Crystal; Case; Method; Remark; Result
bare Cu(111); "band of the Cu-S stretch of S bonded to C and two Cu (mixed with the skeletal bend at S bonded to C and two Cu; skeletal bend at CH2 bonded to C and S; one mode per cell) at the reacting site after the step EtSH → SEt* + H* (EtSH dissociates at a bond to H), 0.9 nm² cell"; rev-vdW-DF2; "such values missed their lab check in r2SCAN+rVV10; the product may have lower forms"; harmonic wavenumber 339 cm-1
amorphous 1:3:2 indium-gallium-zinc oxide; "O atom (bonded to 2 Ga and 1 Zn; 3.26 Å from the defect) at an O vacancy holding one H (charge +1; as H on metal; the missing O was bonded to 2 Ga and 1 Zn; nearest metals Ga at 1.9 Å, Zn at 1.9 Å, Ga at 2.4 Å, Ga at 3.7 Å and Zn at 3.9 Å)"; DFT (r2SCAN); "such values missed their lab check; a learned potential made the glass"; "quadrupole coupling C_Q of ¹⁷O 5.34 MHz; field-gradient asymmetry η 0.69"
wurtzite GaN doped with 41.7% In on the cation sites; fully relaxed, single Ga28In20N48 SQS; hybrid DFT (HSE06); the same calculation in r2SCAN+rVV10 missed its lab check; "optical permittivity perpendicular to c 5.73; optical permittivity along c 5.91"
clean (111) surface of bixbyite In2O3; reaction In(tfac)3* + 3 H* (on O) → In vacancy holding 3 H + In(tfac)3(g) (tfac = trifluoroacetylacetonate) at a top In atom (originally bonded to 5 O), A = 1.78 nm² per surface cell; ωB97M-V//r2SCAN+rVV10; "not checked against measurements; a state may be metastable; crowded by its periodic images"; desorption energy of the etch product 4.17 eV